Formula; Space group; Method; Result
TaFe3B2; P6/mmm; r2SCAN meta-GGA; "boron electric field gradient (Vzz) -1.16 ×10²¹ V/m²; electric field gradient asymmetry η at the boron nucleus 0.00; B quadrupolar coupling constant CQ (absolute value) 1.14 MHz; max. NQR freq. (B) 0.571 MHz"
Bi5Ga2Sr4; P2/m; r2SCAN+rVV10; "gallium electric field gradient (Vzz) 4.70 ×10²¹ V/m²; electric field gradient asymmetry η at the gallium nucleus 0.96; Ga quadrupolar coupling constant CQ (absolute value) 19.4 MHz; max. NQR freq. (Ga) 11.1 MHz"
Na3K2CsCl6; C2/m; r2SCAN+rVV10; "cesium electric field gradient (Vzz) -9.35 ×10²¹ V/m²; electric field gradient asymmetry η at the cesium nucleus 0.55; Cs quadrupolar coupling constant CQ (absolute value) 0.775 MHz; max. NQR freq. (Cs) 0.161 MHz; potassium electric field gradient (Vzz) -1.48 ×10²¹ V/m²; electric field gradient asymmetry η at the potassium nucleus 0.32"
Zr2FeNaF11; C2/m; r2SCAN+U; "sodium electric field gradient (Vzz) 1.73 ×10²¹ V/m²; electric field gradient asymmetry η at the sodium nucleus 0.21; Na quadrupolar coupling constant CQ (absolute value) 4.35 MHz; max. NQR freq. (Na) 2.19 MHz; iron electric field gradient (Vzz) 19.3 ×10²¹ V/m²; electric field gradient asymmetry η at the iron nucleus 0.11"
Zr6Sb2As; Amm2; r2SCAN meta-GGA; "antimony electric field gradient (Vzz) 2.43 ×10²¹ V/m²; electric field gradient asymmetry η at the antimony nucleus 0.24; Sb quadrupolar coupling constant CQ (absolute value) 32.0 MHz; max. NQR freq. (Sb) 9.49 MHz; arsenic electric field gradient (Vzz) -6.23 ×10²¹ V/m²; electric field gradient asymmetry η at the arsenic nucleus 0.01"
Cs2LiAlBr6; Fm-3m; r2SCAN+rVV10; "cesium electric field gradient (Vzz) 0.00 ×10²¹ V/m²; lithium electric field gradient (Vzz) 0.00 ×10²¹ V/m²; aluminum electric field gradient (Vzz) 0.00 ×10²¹ V/m²; bromine electric field gradient (Vzz) 27.4 ×10²¹ V/m²; electric field gradient asymmetry η at the bromine nucleus 0.00; Br quadrupolar coupling constant CQ (absolute value) 204 MHz"
Ga7Cu2La3; R-3m; r2SCAN meta-GGA; "copper electric field gradient (Vzz) -0.42 ×10²¹ V/m²; electric field gradient asymmetry η at the copper nucleus 0.00; Cu quadrupolar coupling constant CQ (absolute value) 2.21 MHz; max. NQR freq. (Cu) 1.11 MHz"
MoWF6; R-3; r2SCAN+U; "tungsten electric field gradient (Vzz) -3.78 ×10²¹ V/m²; electric field gradient asymmetry η at the tungsten nucleus 0.00; molybdenum electric field gradient (Vzz) -1.24 ×10²¹ V/m²; electric field gradient asymmetry η at the molybdenum nucleus 0.00; Mo quadrupolar coupling constant CQ (absolute value) 0.659 MHz; max. NQR freq. (Mo) 0.198 MHz"
MoTl2RbF6; P2_1/c; r2SCAN+U; "rubidium electric field gradient (Vzz) -5.79 ×10²¹ V/m²; electric field gradient asymmetry η at the rubidium nucleus 0.22; Rb quadrupolar coupling constant CQ (absolute value) 18.7 MHz; max. NQR freq. (Rb) 9.43 MHz; thallium electric field gradient (Vzz) -3.24 ×10²¹ V/m²; electric field gradient asymmetry η at the thallium nucleus 0.94"
NiCo2Zr; Cmcm; r2SCAN meta-GGA; "zirconium electric field gradient (Vzz) -4.35 ×10²¹ V/m²; electric field gradient asymmetry η at the zirconium nucleus 0.97; Zr quadrupolar coupling constant CQ (absolute value) 18.5 MHz; max. NQR freq. (Zr) 4.92 MHz; cobalt electric field gradient (Vzz) -1.24 ×10²¹ V/m²; electric field gradient asymmetry η at the cobalt nucleus 0.85"
Mg4Nb2O9; P-3c1; r2SCAN meta-GGA; "niobium electric field gradient (Vzz) 6.32 ×10²¹ V/m²; electric field gradient asymmetry η at the niobium nucleus 0.00; Nb quadrupolar coupling constant CQ (absolute value) 48.9 MHz; max. NQR freq. (Nb) 8.15 MHz"
RuHfCaO6; P-31c; r2SCAN meta-GGA; "calcium electric field gradient (Vzz) -0.31 ×10²¹ V/m²; electric field gradient asymmetry η at the calcium nucleus 0.00; Ca quadrupolar coupling constant CQ (absolute value) 0.310 MHz; max. NQR freq. (Ca) 0.066 MHz; hafnium electric field gradient (Vzz) 12.4 ×10²¹ V/m²; electric field gradient asymmetry η at the hafnium nucleus 0.00"
MnAgAsS3; P4_322; r2SCAN meta-GGA; "silver electric field gradient (Vzz) -5.02 ×10²¹ V/m²; electric field gradient asymmetry η at the silver nucleus 0.94; arsenic electric field gradient (Vzz) -16.8 ×10²¹ V/m²; electric field gradient asymmetry η at the arsenic nucleus 0.31; As quadrupolar coupling constant CQ (absolute value) 126 MHz; max. NQR freq. (As) 64.1 MHz"
Na6MgBr8; Fm-3m; r2SCAN+rVV10; "sodium electric field gradient (Vzz) 0.181 ×10²¹ V/m²; electric field gradient asymmetry η at the sodium nucleus 0.61; Na quadrupolar coupling constant CQ (absolute value) 0.455 MHz; max. NQR freq. (Na) 0.241 MHz; magnesium electric field gradient (Vzz) 0.00 ×10²¹ V/m²"
NbFeB4; P6/mmm; r2SCAN meta-GGA; "boron electric field gradient (Vzz) 0.53 ×10²¹ V/m²; electric field gradient asymmetry η at the boron nucleus 0.06; B quadrupolar coupling constant CQ (absolute value) 0.515 MHz; max. NQR freq. (B) 0.258 MHz"
RuBaTl2F8; P2/m; r2SCAN meta-GGA; "thallium electric field gradient (Vzz) 15.1 ×10²¹ V/m²; electric field gradient asymmetry η at the thallium nucleus 0.02; barium electric field gradient (Vzz) 10.2 ×10²¹ V/m²; electric field gradient asymmetry η at the barium nucleus 0.83; Ba quadrupolar coupling constant CQ (absolute value) 58.2 MHz; max. NQR freq. (Ba) 32.3 MHz"